Simulation summary

Q: What does transition-state theory on optB88-vdW//r2SCAN+rVV10 (no better than guessing on published processes) give for the initial uptake of SiH3(NSi2H6) with no inhibitor on bare Cu(111) versus methylated amorphous SiO2 (a model of SiOCH), with 2.8 Si-CH3 and 1.4 OH per nm² (precursor at 10 Pa) (remark: r2SCAN+rVV10 missed its lab check on sticking probabilities; first steps on ideal surfaces, not a film's selectivity; one patch of a glass that a learned potential made; the slab may have a lower form; this approach missed its lab check on selectivity; uptake on Cu(111) may be too high)?
A: The decadic logarithm of the uptake rate ratio r(Cu(111))/r(SiOCH) at 150 °C is 6.0, the decadic logarithm of the uptake rate ratio r(Cu(111))/r(SiOCH) at 250 °C is 4.7 and the decadic logarithm of the uptake rate ratio r(Cu(111))/r(SiOCH) at 350 °C is 3.8.